DFT results

[DFT-r2SCAN] low-density amorphous structure of InGaZnO4 at 5.24 grams per cubic centimetre, Ga atom (bonded to 4 O at 1.82 to 1.91 Å), defect-free, melt-quenched sample 2 (remark: such values missed their lab check; a learned potential made the glass): ⁷¹Ga NMR quadrupolar coupling parameter C_Q = 16.1 MHz, EFG asymmetry parameter η = 0.12
[r2SCAN with semicore states] amorphous-phase Ga2O3, Ga atom (bonded to 6 O at 1.87 to 2.13 Å), defect-free, melt-quenched sample 4 (remark: such values missed their lab check; a learned potential made the glass): ⁷¹Ga NMR quadrupolar coupling parameter C_Q = -13.0 MHz
[LAK on r2SCAN geometries] amorphous In-Ga-Zn oxide (In:Ga:Zn = 1:3:6), Ga atom (bonded to 4 O; 3.18 Å from the defect) at an O vacancy (charge 0; the missing O was bonded to 1 In, 2 Ga and 1 Zn; nearest metals Ga at 1.6 Å, Ga at 1.7 Å, Zn at 1.8 Å, In at 2.8 Å and Ga at 3.2 Å) (remark: such values missed their lab check; a learned potential made the glass): ⁷¹Ga NMR quadrupolar coupling parameter C_Q = 9.4 MHz
[DFT-r2SCAN] amorphous GaZnO_x (Ga/Zn = 1/1), Ga atom (bonded to 5 O at 1.88 to 2.09 Å), defect-free, melt-quenched sample 1 (remark: such values missed their lab check; a learned potential made the glass): ⁷¹Ga NMR quadrupolar coupling parameter C_Q = -22.3 MHz, EFG asymmetry parameter η = 0.28
[LAK on r2SCAN geometries] amorphous InGaO_x (In/Ga = 1/2), Ga atom (bonded to 6 O; 3.72 Å from the defect) at an O vacancy (charge 0; the missing O was bonded to 2 In and 1 Ga; nearest metals Ga at 1.6 Å, In at 1.9 Å, In at 2.4 Å, Ga at 3.0 Å and Ga at 3.4 Å) (remark: such values missed their lab check; a learned potential made the glass): ⁷¹Ga NMR quadrupolar coupling parameter C_Q = -22.8 MHz
[LAK on r2SCAN geometries] amorphous phase of In-Ga-Zn-O with 3:1:1 cation stoichiometry, Ga atom (neighbours O at 1.82, 1.84 and 1.94 Å; H at 1.56 Å; nearest metal In at 3.05 Å; 1.56 Å from the defect) at interstitial H (charge -1; as H on metal; nearest metals Ga at 1.6 Å, Ga at 2.1 Å, Ga at 3.1 Å, In at 3.2 Å and In at 3.2 Å) (remark: such values missed their lab check; a learned potential made the glass; usually not the lowest form at this charge): ⁷¹Ga NMR quadrupolar coupling parameter C_Q = 24.5 MHz, EFG asymmetry parameter η = 0.58
[DFT-r2SCAN] amorphous In-Ga-Zn oxide (In:Ga:Zn = 2:1:1), Ga atom (bonded to 4 O; 2.40 Å from the defect) at an O vacancy holding two H (charge +2; as one H on metal and a hydroxyl; the missing O was bonded to 2 Ga and 1 Zn; nearest metals Ga at 1.8 Å, Ga at 1.9 Å, Zn at 2.1 Å, Ga at 2.5 Å and Ga at 3.7 Å) (remark: such values missed their lab check; a learned potential made the glass): ⁷¹Ga NMR quadrupolar coupling parameter C_Q = -11.0 MHz, EFG asymmetry parameter η = 0.41
[DFT-r2SCAN] amorphous phase of In-Ga-Zn-O with 5:1:6 cation stoichiometry, Ga atom (with a share of the trapped electrons; neighbours O at 1.86, 1.89 and 1.90 Å; nearest metal In at 2.59 Å; 1.49 Å from the defect) at an O vacancy (charge 0; the missing O was bonded to 2 In and 1 Ga; nearest metals Ga at 1.5 Å, In at 1.8 Å, Zn at 3.2 Å, In at 3.3 Å and Zn at 3.4 Å) (remark: such values missed their lab check; a learned potential made the glass; includes a lasting rearrangement of the glass; the sign means little, as η is near 1): ⁷¹Ga NMR quadrupolar coupling parameter C_Q = 11.6 MHz, EFG asymmetry parameter η = 0.85
[HSE06 on r2SCAN geometries] amorphous In-Ga-Zn oxide (In:Ga:Zn = 4:1:1), Ga atom (bonded to 4 O at 1.87 to 1.98 Å), defect-free, quenched sample 1 (remark: such values missed their lab check; a learned potential made the glass): ⁷¹Ga NMR quadrupolar coupling parameter C_Q = -28.3 MHz
[HSE06 on r2SCAN geometries] amorphous phase of In-Ga-Zn-O with 2:2:1 cation stoichiometry, Ga atom (bonded to 4 O at 1.80 to 1.90 Å), defect-free, melt-quenched sample 4 (remark: such values missed their lab check; a learned potential made the glass): ⁷¹Ga NMR quadrupolar coupling parameter C_Q = 13.7 MHz
[LAK on r2SCAN geometries] amorphous phase of In-Ga-Zn-O with 1:3:2 cation stoichiometry, Ga atom (bonded to 5 O; 3.71 Å from the defect) at an O vacancy (charge 0; the missing O was bonded to 2 In, 1 Ga and 1 Zn; nearest metals In at 1.8 Å, In at 1.9 Å, Ga at 2.2 Å, Zn at 2.5 Å and Ga at 3.6 Å) (remark: such values missed their lab check; a learned potential made the glass): ⁷¹Ga NMR quadrupolar coupling parameter C_Q = 16.4 MHz
[HSE06 on r2SCAN geometries] amorphous Ga-Zn oxide (Ga:Zn = 2:1), Ga atom (bonded to 4 O; 3.78 Å from the defect) at interstitial H (charge -1; as a hydroxyl; nearest metals Ga at 2.5 Å, Ga at 2.5 Å, Zn at 2.9 Å, Ga at 3.0 Å and Ga at 3.2 Å) (remark: such values missed their lab check; a learned potential made the glass; metals trap two of the electrons, and in HSE06 such forms are almost never as stable as charge +1; includes a lasting rearrangement of the glass): ⁷¹Ga NMR quadrupolar coupling parameter C_Q = 25.4 MHz
[DFT-r2SCAN] amorphous phase of In-Ga-Zn-O with 4:2:3 cation stoichiometry, Ga atom (bonded to 4 O; 3.86 Å from the defect) at an O vacancy (charge +2; the missing O was bonded to 3 In; nearest metals In at 2.3 Å, In at 2.4 Å, In at 2.7 Å, Ga at 3.0 Å and Zn at 3.1 Å) (remark: such values missed their lab check; a learned potential made the glass; includes a lasting rearrangement of the glass): ⁷¹Ga NMR quadrupolar coupling parameter C_Q = 31.7 MHz, EFG asymmetry parameter η = 0.39
[LAK on r2SCAN geometries] amorphous InGaO_x (In/Ga = 1/5), Ga atom (bonded to 4 O; 3.86 Å from the defect) at an O vacancy holding one H (charge -1; as H on metal; the missing O was bonded to 1 In and 3 Ga; nearest metals Ga at 1.5 Å, Ga at 2.1 Å, Ga at 2.1 Å, In at 2.3 Å and In at 3.5 Å) (remark: such values missed their lab check; a learned potential made the glass; metals trap two of the electrons, and in HSE06 such forms are almost never as stable as charge +1): ⁷¹Ga NMR quadrupolar coupling parameter C_Q = 24.1 MHz
[r2SCAN with semicore states] amorphous phase of In-Ga-Zn-O with 1:4:1 cation stoichiometry, Ga atom (bonded to 4 O at 1.79 to 1.86 Å), defect-free, melt-quenched sample 2 (remark: such values missed their lab check; a learned potential made the glass; the sign means little, as η is near 1): ⁷¹Ga NMR quadrupolar coupling parameter C_Q = -19.0 MHz
[DFT-r2SCAN] amorphous GaZnO_x (Ga/Zn = 1/5), Ga atom (bonded to 4 O; 3.73 Å from the defect) at an O vacancy holding one H (charge -1; as H on metal; the missing O was bonded to 4 Zn; nearest metals Zn at 1.4 Å, Zn at 1.6 Å, Zn at 1.8 Å, Zn at 2.2 Å and Zn at 3.6 Å) (remark: such values missed their lab check; a learned potential made the glass; metals trap two of the electrons, and in HSE06 such forms are almost never as stable as charge +1): ⁷¹Ga NMR quadrupolar coupling parameter C_Q = 11.4 MHz, EFG asymmetry parameter η = 0.29